DFT results

Within r²SCAN+rVV10, the reaction Si-C + HCl → Si-Cl + H-C of one molecule with one Si-C bond in hydrogenated amorphous silicon carbonitride (a-SiCN:H, 39 at.% H, Si36N22C28H54 cell) (site selected as typical, Si–C distance 1.87 Å, first shell of 1 N and 3 C for the attacked Si, 2 H and 2 Si for the leaving C, Si–C–neighbor angles 105°, 113°, 117°) (remark: not checked against measurements; the glass is a bond-switching model) is found to have a reactant complex energy with respect to the isolated molecule and the empty glass of -0.37 eV.

the gas-phase dissociation ZrCl2Br2 → ZrClBr2 + Cl was studied in B2GP-PLYP-D3(BJ)//ωB97X-D3(BJ) (remark: not checked against measurements), where its dissociation energy at 0 K equals 4.94 eV.

Within ωB97M-V//ωB97X-D3(BJ), the gas-phase dissociative ionization e⁻ + ZnMe(CH2Ph) → ZnMe + CH2Ph⁺ + 2 e⁻ (remark: not checked against measurements) is found to have a thermochemical threshold at 0 K of 9.80 eV.

the dissociation of adsorbed SiHBr2 into adsorbed SiHBr and adsorbed Br on the Si-terminated (021) surface of C49-TiSi2 (indexed with a < c < b) was studied in harmonic transition-state theory on RPBE//rev-vdW-DF2 (remark: the surface itself rearranges; no saddle, as the path falls straight to the products), where its decadic logarithm of the forward rate coefficient in s⁻¹ at 200 °C equals 6.1, its decadic logarithm of the forward rate coefficient in s⁻¹ at 300 °C equals 7.1, its decadic logarithm of the forward rate coefficient in s⁻¹ at 400 °C equals 7.9 and its log10 of the backward rate constant in site⁻¹ s⁻¹ at 300 °C and unit coverages equals 2.5.

Within scalar-relativistic Hartree-Fock, a pair of neutral Nb and Ru atoms in vacuum (lowest-energy state found, zero impact parameter, as a function of c.m. collision energy) (remark: not checked against measurements) is found to have a r_min at 3 eV of 1.800 Å, a r_min at 10 eV of 1.555 Å, a r_min at 30 eV of 1.350 Å, a r_min at 100 eV of 1.117 Å, a r_min at 300 eV of 0.905 Å and a r_min at 1000 eV of 0.676 Å.

Within harmonic transition-state theory on r²SCAN+rVV10//rev-vdW-DF2, the dissociation of adsorbed CHNH2 into adsorbed CHNH and H on Ru(0001) (remark: the same calculation in rev-vdW-DF2 missed its lab check on barriers) is found to have a decadic logarithm of the forward rate coefficient in s⁻¹ at 200 °C of 3.9, a decadic logarithm of the forward rate coefficient in s⁻¹ at 300 °C of 5.6, a decadic logarithm of the forward rate coefficient in s⁻¹ at 400 °C of 6.8 and a log10 of the backward rate constant in site⁻¹ s⁻¹ at 300 °C and unit coverages of -0.5.

A Zn atom (bonded to 4 O at 1.96 to 2.01 Å) in amorphous In-Zn oxide (In:Zn = 1:3) (defect-free, quenched sample 3) was studied in r²SCAN with semicore states (remark: such values missed their lab check; a learned potential made the glass), where its C_Q (e²qQ/h) of ⁶⁷Zn equals 9.3 MHz.

Within r²SCAN ΔSCF on r²SCAN+rVV10 geometries, an I atom (in H7HfIN3Si; bonded to Si) of the adsorbed product of the step Hf-N-H* + SiH2I2 → Hf-N-SiH2I* + HI (earlier: HfCl4 binds at N-H and loses Cl as HCl, then NH3 replaces the grafted group's Cl with NH2, releasing HCl (three times)) on β-Si3N4(0001) with 6.0 NH2 and 6.0 NH per nm² (coverage 0.67 per nm²) (remark: not checked against measurements; the product may have lower forms) is found to have an I 3d5/2 XPS chemical shift referenced to the I atom bonded to Si in the free SiH2I2 molecule of -2.69 eV, an I 3d5/2 CLS in the initial-state approximation, relative to I bonded to Si in isolated SiH2I2 molecules of -1.68 eV and an I 3d5/2 final-state shift (screening part only) vs. Si-bonded I in SiH2I2(g) of -1.01 eV.

the gas-phase reaction SnF4(NHMe2) → SnF4 + HNMe2 was studied in a collision-limit estimate on ωB97M(2)//PBE0-D3(BJ) (remark: not checked against measurements), where its upper bound on log10(k∞/s⁻¹) at 200 °C equals 2.9, its upper bound on log10(k∞/s⁻¹) at 300 °C equals 5.6 and its upper bound on log10(k∞/s⁻¹) at 400 °C equals 7.4.

gaseous SnF4(C2H4) (name: (ethylene)tetrafluorotin) was studied in r²SCAN-D4//ωB97X-D3(BJ) (remark: not checked against measurements), where its vertical ionization energy equals 11.52 eV, its adiabatic ionization energy (AIE) with the cation as a loose complex of fragments equals 10.10 eV, its vertical electron affinity equals 0.88 eV, its adiabatic electron affinity (EA_a) equals 2.33 eV and its vertical detachment energy of the anion equals 3.74 eV.

the N(CH3)2(ads) layer on TaN(10-11) (ε phase, N-term.) (1.12 nm² of surface per periodic cell) was studied in optB88-vdW//rev-vdW-DF2 (remark: not checked against measurements; a forced packing, past saturation), where its E_f/adsorbate (mean) at 6.3 per nm², gas references CH4, NH3 and H2 equals 0.97 eV and its E_f/adsorbate (mean) at 7.1 per nm², gas references CH4, NH3 and H2 equals 1.46 eV.

A Si atom (bonded to H and 3 N) of intact adsorbed SiH(NMe2)3 on F/a-Al2O3 at 7.2 F atoms nm⁻² (surface coverage 0.90 nm⁻²) was studied in r²SCAN ΔSCF on r²SCAN+rVV10 geometries (remark: its lab check passed, but had no case like this; one small patch, and a learned potential made the glass; the surface is metastable, as it has a lower form), where its Si 2p3/2 BE (vs. E_vac of the adsorbate-free surface, one-point calibration to experiment) equals 107.67 eV.